Calculated properties

## KAlICl3 (space group Pnma)
r2SCAN results
density: 2.48 g/cm³
cohesive energy: 3.40 eV/atom

## YbHfO3 (space group Pnma), no spin
r2SCAN+U results
density: 10.45 g/cm³